- monoclinic Al<sub>4</sub>NAs<sub>3</sub> (No. 5): DFT (PBEsol) lattice constant a 7.619 Å, lattice constant b 10.64 Å, lattice constant c 3.764 Å